Calculated properties

Q: What does rev-vdW-DF2 give for 6-layer MoSe$_{2}$ with AbA BcB AbA BcB AbA BcB stacking (stacking listed bottom to top, anions in uppercase) (remark: not checked against measurements)?
A: The electrostatic potential offset of layer 2 relative to layer 1 (averaged over each layer's atoms, layers labelled from the bottom) is -40.8 mV, the electrostatic potential offset of layer 3 relative to layer 2 (averaged over each layer's atoms, layers labelled from the bottom) is 50.1 mV, the electrostatic potential offset of layer 4 relative to layer 3 (averaged over each layer's atoms, layers labelled from the bottom) is -50.0 mV, the electrostatic potential offset of layer 5 relative to layer 4 (averaged over each layer's atoms, layers labelled from the bottom) is 50.1 mV and the electrostatic potential offset of layer 6 relative to layer 5 (averaged over each layer's atoms, layers labelled from the bottom) is -61.6 mV.

Q: What does RPBE on rescaled rev-vdW-DF2 geometries give for the B_Nb defect 2.2 Å below the Nb(110) surface (remark: the same calculation in rev-vdW-DF2 missed its lab check on pure metals)?
A: The substitution energy E$_{sub}$ with BH$_{3}$ gas minus 3/2 H$_{2}$ as the B reservoir and solid Nb as the Nb reservoir is 0.15 eV and the impurity segregation energy, E(this site) − E(same site type 4.6 Å deep) is -0.33 eV.

Q: What does r²SCAN+rVV10 give for MeOH adsorbed on amorphous InGaZnO4 with 6.9 OH per nm² (coverage 0.86 per nm², intact) (remark: one small patch, and a learned potential made the glass; the surface is metastable, as it has a lower form; at best metastable, as a reacted form is lower in r2SCAN+rVV10)?
A: The deformation energy of the surface is 0.33 eV, the adsorbate contribution to the deformation energy is 0.04 eV, the interaction energy of the deformed adsorbate and surface is -1.40 eV, the nonlocal correlation contribution to the adsorption energy (dispersion) is -0.23 eV, the zero-point energy change upon adsorption (ΔZPE) is 0.07 eV and the highest harmonic ν̃ of the adsorbate is 3144 cm⁻¹.

Q: What does r²SCAN give for H at the Mo(110)/β-Si$_{3}$N$_{4}$(0001) coincidence interface (one solute atom per 1.05 nm², with Si$_{3}$N$_{4}$ strained 3.6% and 1.5% to fit a 15:2 surface-cell match at 19.5° rotation) (remark: this method missed its lab check; an idealized interface, with no sites tried inside the Si3N4; the fracture surfaces are metastable; may not be fully relaxed; includes a transfer of charge that parted faces wouldn't have)?
A: The effect of solute on work of separation, per solute atom, Rice-Wang (positive = cohesion-enhancing, negative = embrittling), Si$_{3}$N$_{4}$-side fracture surface carrying the solute is -1.19 eV and the solute effect on work of separation, ΔW$_{sep}$ per unit area, solute on the Si$_{3}$N$_{4}$ cleavage surface is -0.18 J/m².

Q: What does r²SCAN give for a gold dopant on a hafnium site in baddeleyite-type hafnium(IV) oxide (net magnetization 0 μB (q = +1), 1 μB (q = 0), metastable geometry for q = 0) (remark: one charge is never the lowest (negative U); such energies were too low in their lab check)?
A: The vertical emission energy for recombination of a conduction band electron with the defect in charge state +1 is 2.35 eV and the vertical excitation energy from the defect level to the CBM, initial charge state 0 is 4.54 eV.

Q: What does r²SCAN give for an unsupported nanowire of diameter 0.76 nm with its axis along [100], made of titanium monosilicide (TiSi) (space group Pnma, No. 62) (20-atom Ti$_{10}$Si$_{10}$ repeat unit)?
A: The N$_{broken}$/N$_{bulk}$ for bonds no longer than 3.08 Å in the ideal cut is 32 % and the fraction of undercoordinated atoms in the ideal bulk-cut structure is 80 %.

Task: estimate the r²SCAN result for N on S's site next to interstitial H in 2H-MoS2 (space group P63/mmc) (2H polytype, at the measured lattice, charge 0, C3v symmetry, atom: the defect's H, with 1 N as neighbours).
Answer: maximum eigenvalue of the atom's 3×3 on-site Hessian block (all other atoms frozen) 41.2 eV/Å², middle eigenvalue of the on-site force-constant matrix with all other atoms held fixed 2.68 eV/Å², self-force constant along the softest principal axis with the rest of the lattice frozen 2.66 eV/Å² and ΔZPE (H − D, harmonic approximation) 89 meV

Task: estimate the a collision-limit estimate on CCSD(T)//PBE0-D3(BJ) result for the gas-phase reaction AuCl(PH3) → AuCl + PH3 (remark: not checked against measurements).
Answer: log10 of an upper bound on the high-pressure rate constant in s⁻¹ at 200 °C -7.9, log10 of an upper bound on the high-pressure rate constant in s⁻¹ at 300 °C -3.5 and log10 of an upper bound on the high-pressure rate constant in s⁻¹ at 400 °C -0.4

Q: What does PBEsol ΔSCF on r²SCAN geometries give for an O atom (bonded to 1 W at 1.96 Å and 2 Zr at 2.07 to 2.14 Å; 1.9 Å into the orthorhombic Hf0.5Zr0.5O2 from the electrode's outer plane that the polarization points away from) in a stack of slab of orthorhombic Hf$_{0.5}$Zr$_{0.5}$O$_{2}$ between the (001) faces of two tungsten electrodes (remark: atoms' shifts narrowly missed their lab check; one small model of the interface; the oxide's binding energies are probably too high)?
A: The oxygen 1s photoelectron binding energy E$_{b}$ below the Fermi level, calibrated to one experimental reference line is 530.88 eV.

Q: What does DD-PBE0 on r²SCAN geometries give for an extra ruthenium atom in CH$_{2}$-bridged organosilicate glass (SiCOH) with a CH$_{2}$ bridge fraction of 0.25 (q = +1, midgap Fermi level, mean over the most stable site in each supercell) (remark: not checked against measurements; the glass is a bond-switching model)?
A: The solution energy relative to an isolated Ru atom is -1.23 eV.

Q: What does HSE06 give for interstitial H near the Si$_{4}$O$_{5}$N$_{2}$/Si(001) interface (0.9 Å into the Si from interface 2, bonded to 1 N at charge +1, bonded to 1 Si at charge -1) (remark: one site in one model; its depth differs with its charge; this method missed its lab check)?
A: The E(+1/-1) − E$_{V}$, with E$_{V}$ of Si is 1.00 eV, the energy from the +1/-1 defect level up to the conduction band minimum of silicon is 0.12 eV, the thermodynamic charge-state transition energy (+1/-1) measured from the valence band top of amorphous Si$_{4}$O$_{5}$N$_{2}$ is 3.21 eV and the conduction band minimum of amorphous Si$_{4}$O$_{5}$N$_{2}$ minus the (+1/-1) charge transition level is 2.79 eV.

Task: estimate the r²SCAN+rVV10 result for an O vacancy near the interface of HfO$_{2}$/SiO$_{2}$ on the (001) surface of Si (0.3 Å into the Si from interface 1, the upper (001) face of Si against SiO2, total charge 0, reaction: Si-Si + NH3 → Si-NH2 + H-Si) (remark: one path at one site in one model; not checked against measurements).
Answer: initial-state energy relative to the isolated neutral site and gas-phase NH$_{3}$ -2.12 eV, E$_{TS}$ relative to neutral site + NH$_{3}$(g) 1.70 eV and relative energy of the final state (zero: separated neutral site and NH$_{3}$ gas molecule) 0.37 eV

Q: What does HSE06 give for carbon in an interstitial position in ceria (ceric oxide) (remark: this charge state isn't settled)?
A: The nearest-neighbour distance d$_{NN}$ of C (neighbour: O), charge +4 is 1.27 Å, the nearest-neighbour distance d$_{NN}$ of C (neighbour: O), charge +3 is 1.28 Å and the nearest-neighbour distance d$_{NN}$ of C (neighbour: O), charge 0 is 1.35 Å.

Task: estimate the r²SCAN result for an O atom (neighbours Zn at 1.97 Å (which has 4 O), Zn at 1.99 Å (4 O), Zn at 2.01 Å (4 O), Zn at 2.03 Å (4 O)) in amorphous In-Ga-Zn oxide (In:Ga:Zn = 1:1:4) (defect-free, quenched sample 3) (remark: not checked against measurements; a learned potential made the glass).
Answer: initial-state O 1s binding energy relative to the average for oxygen in the defect-free film -0.35 eV

Q: What does ωB97M-V//ωB97X-D3(BJ) give for the gas-phase dissociative ionization e⁻ + Ir(iPr-amd)(CO)2 → Ir(CO)2⁺ + iPr-amd + 2 e⁻ (iPr-amd: N,N'-diisopropylacetamidinato) (remark: not checked against measurements; a ground state's spin is unsure)?
A: The thermochemical reaction threshold ΔE(0 K) is 12.84 eV.

Task: estimate the r²SCAN + Boltzmann transport with a constant relaxation time result for CuAu I (r²SCAN geometry) (remark: this method missed its lab check on Hall coefficients for a constant mean free path; the lattice has imaginary phonons at 295 K in one or more functionals).
Answer: ordinary low-field Hall coefficient R$_{H}$ for B ∥ a at 295 K (negative for electrons) -0.595 ×10⁻¹⁰ m³/C, low-field ordinary R$_{H}$ (295 K, H ∥ c) -0.315 ×10⁻¹⁰ m³/C and directionally averaged low-field Hall coefficient R$_{0}$ at T = 295 K -0.502 ×10⁻¹⁰ m³/C

Q: What does rev-vdW-DF2 give for CH$_{3}$C(CH)CH$_{2}$* → CH$_{3}$CCH* + CH$_{2}$* on Cu(111) (remark: not checked against measurements)?
A: The reaction energy for separately adsorbed reactants and products is 1.06 eV.

Task: estimate the r²SCAN result for Ru substituting for Cu at the Σ5 (310)[001] symmetric tilt grain boundary in θ-CuAl2 (one solute atom per 0.91 nm²) (remark: not checked against measurements).
Answer: Rice-Wang change in cleavage work per impurity atom (negative when embrittling), impurity at its minimum-energy site on either cleaved surface 0.06 eV, change in work of separation per area, solute in the most favourable surface site on either side of the fracture 0.01 J/m² and E$_{seg}$^FS (substitutional in bulk CuAl$_{2}$ → lowest-energy site on either fracture surface, negative = bound) 0.05 eV

Task: estimate the r²SCAN+rVV10//rev-vdW-DF2 result for the AlH$_{2}$(CH$_{2}$CHCH$_{2}$) adsorbate on the Al/Co-terminated CoAl(110) facet (remark: the same calculation in rev-vdW-DF2 missed its lab check on binding energies; some starts fell apart, so it may be short-lived; the slab's lower magnetic state isn't used).
Answer: harmonic Gibbs free energy of adsorption at 10 Pa and 200 °C -2.79 eV, harmonic Gibbs free energy of adsorption at 10 Pa and 300 °C -2.54 eV and harmonic Gibbs free energy of adsorption at 10 Pa and 400 °C -2.29 eV

Task: estimate the r²SCAN result for an O atom (bonded to 1 In and 2 Ga; 3.59 Å from the defect) at interstitial H (charge -1; as a hydroxyl; nearest metals Ga at 2.4 Å, In at 2.6 Å, Ga at 2.9 Å, Ga at 3.0 Å and Ga at 3.1 Å) in indium gallium oxide (amorphous, 1 In per 1 Ga) (remark: not checked against measurements; a learned potential made the glass; metals trap two of the electrons, and in HSE06 such forms are almost never as stable as charge +1; includes a lasting rearrangement of the glass; without the cell's charged background, about 0.2 eV higher per unit of positive charge; with the core hole its sign may differ).
Answer: initial-state O 1s binding energy relative to the average for oxygen in the defect-free film -0.23 eV and O 1s binding energy shift without final-state effects, relative to the same atom in the absence of the defect 0.04 eV

Task: estimate the r²SCAN on HSE06 geometries result for N on O's site in monoclinic ZrO2 (space group P21/c) (charge 0, spin 1/2, on the O site with 3 Zr at a mean 2.09 Å, about C1 symmetry, nucleus: O with 4 Zr at 2.16 to 2.27 Å, 2.99 Å from the atom with the most spin, mean of 2 alike) (remark: this charge is never the stable one; in a test radical the isotropic part was over 25% off the all-electron value).
Answer: a$_{iso}$(¹⁷O) -5.09 MHz and uniaxial hyperfine constant b of the oxygen-17 nucleus (A∥ = a + 2b) -2.56 MHz

Q: What does RPBE on rescaled r²SCAN geometries give for P trapped at a vacancy in Mo (space group Im-3m) (remark: not checked against measurements)?
A: The log10 of the vacancy concentration per host atom required to trap 50% of the P at 100 °C is -87.1, the log10 of the vacancy concentration per host atom required to trap 50% of the P at 400 °C is -48.6 and the log10 of the vacancy concentration per host atom required to trap 50% of the P at 800 °C is -30.8.

Task: estimate the HSE06-D3(BJ)//r²SCAN+rVV10 result for the reaction In (second layer) + Si (top layer) → In (top layer) + Si (second layer) (direct exchange between the top two layers; the two bonded atoms swap places directly, with no adatom or vacancy to help) on bare Si(001)-2×1 surface (surface supercell of 2.36 nm²) (remark: not checked against measurements; the surface rearranged as it relaxed).
Answer: ΔE$_{rxn}$ -0.69 eV

Task: estimate the rev-vdW-DF2 result for Ru(PF$_{2}$)$_{2}$(PF$_{3}$)* → Ru(PF$_{2}$)$_{2}$* + PF$_{3}$* on Ru(0001) (remark: this method missed its lab check; a ligand is bound by another atom than usual).
Answer: intrinsic activation energy of the surface step, from the adsorbed reactant 0.45 eV

Task: estimate the PBEsol result for wurtzite AlN alloyed with Mg and V at 33.3% and 16.7% of the cation sites, respectively (stress-free, Al$_{24}$Mg$_{16}$V$_{8}$N$_{48}$ SQS supercell, one configuration, monodomain) (remark: not checked against measurements; the gap is narrow, which makes responses unsure).
Answer: 31 component of the piezoelectric stress tensor e -0.54 C/m2, 15 component of the piezoelectric stress tensor e -0.18 C/m2 and effective piezoelectric stress coefficient e$_{31}$,f of a clamped film -2.19 C/m2

Task: estimate the ωB97X-D3(BJ) result for gaseous HfF4(NHMe2)⁻ (doublet, anion of: (dimethylamine)tetrafluorohafnium) (remark: the ion is at best metastable).
Answer: Hf Hirshfeld charge 0.38 e, minimum Hirshfeld atomic charge q(F) -0.35 e, most positive F net atomic charge by Hirshfeld partitioning -0.34 e, Hirshfeld charge on the dimethylamine ligand 0.03 e, Hirshfeld ρ$_{s}$(Hf) 0.78 and min. Hirshfeld spin on one F atom 0.01

Q: What does PBE0-D3(BJ)/SMD//B3LYP-D4 give for the NH$_{3}$-assisted H$_{2}$O$_{2}$ oxidation of the Si-Si bond of the Si model cluster Si(SiH$_{3}$)F$_{2}$-SiH$_{3}$ in aqueous solution (3 additional explicit water molecules, 1 M preassociated etchant, stepwise oxidation) (remark: this method missed its lab check)?
A: The Gibbs free energy of activation ΔG‡ at 25 °C for the greatest climb from the reactants or any previously reached minimum is 24.7 kJ mol⁻¹ and the per-bond log10 TST rate (rate in s⁻¹) for 1 M preassociated etchant at T = 25 °C is 8.5.

Q: What does r²SCAN give for an In atom (bonded to 6 O; 3.93 Å from the defect) at an O vacancy (charge 0; the missing O was bonded to 2 In and 2 Ga; nearest metals Ga at 1.5 Å, Ga at 1.7 Å, In at 2.3 Å, In at 2.4 Å and Ga at 3.4 Å) in amorphous InGaZnO_x (In/Ga/Zn molar ratio 4/1/1) (remark: such values missed their lab check, which had only other elements; a learned potential made the glass; the structure isn't a minimum in HSE06; the sign means little, as η is near 1)?
A: The quadrupole coupling constant C_Q of ¹¹⁵In is 212 MHz and the EFG asymmetry parameter η is 0.93.

Task: estimate the CCSD(T)//ωB97X-D3(BJ) result for dissociative electron attachment to gas-phase ZrF(OH) forming OH⁻ and ZrF (remark: not checked against measurements; a ground state's spin is unsure).
Answer: thermochemical reaction threshold ΔE(0 K) 3.61 eV

Q: What does r²SCAN give for Cr on Si's site in Si2ON2 (space group Cmc21)?
A: The number of unpaired electrons per defect of charge +2 is 0.0, the number of unpaired electrons per defect of charge +1 is 1, the number of unpaired electrons per defect of charge 0 is 2, the number of unpaired electrons per defect of charge -1 is 3, the number of unpaired electrons per defect of charge -2 is 4 and the number of unpaired electrons per defect of charge -3 is 3.

Q: What does ωB97X-D3(BJ) give for the TS of the protolysis TaI$_{5}$(g) + CH$_{3}$OH(g) → Ta(CH$_{3}$O)I$_{4}$(g) + HI(g) (singlet PES)?
A: The magnitude of the imaginary vibrational frequency is 896 cm⁻¹ and the overall charge on the first reactant's atoms by Hirshfeld (stockholder) partitioning is -0.03 e.

Task: estimate the DD-PBE0 on HSE06 geometries result for interstitial F next to interstitial O in diamond cubic Si (space group Fd-3m) (charge 0, spin 1/2, about Cs symmetry, nucleus: Si with 4 Si at 2.33 to 2.36 Å, 5.45 Å from the atom with the most spin) (remark: this charge is never the stable one).
Answer: net unpaired spin inside the atomic Voronoi polyhedron 0.009 electrons